First-principles data

Q: What does r2SCAN+rVV10 give for a surface Cu atom (bonded to 9 Cu, and to Cl and Ta of the adsorbate; 0.1 Å above the adsorbate-free surface's top heavy atom; one of 3 alike) beside the adsorbed product of the step TaCl5 → TaCl4* + Cl* on clean Cu(111) surface (adsorption density 1.14 nm⁻²) (remark: the product may have lower forms)?
A: The shortest bond length Cu-Cu is 2.50 Å, the longest bond length Cu-Cu is 2.58 Å, the bond length Cu-Cl (to the adsorbate) is 2.47 Å and the bond length Cu-Ta (to the adsorbate) is 3.05 Å.